Crystal & Case & Theory & Remark & Oxygen-17 quadrupolar coupling C_Q [MHz] & Quadrupolar asymmetry parameter η$_{Q}$ \\
\hline
amorphous InGaZnO4 of low density (5.53 g/cm³) & O atom (bonded to 1 In and 3 Zn; 3.33 Å from the defect) at an O vacancy (charge 0; the missing O was bonded to 1 Ga and 2 Zn; nearest metals Zn at 1.7 Å, Ga at 1.9 Å, Zn at 2.5 Å, Zn at 3.3 Å and Ga at 3.8 Å) & r2SCAN meta-GGA & such values missed their lab check; a learned potential made the glass; it may ionize in a larger cell & 1.97 & 0.39 \\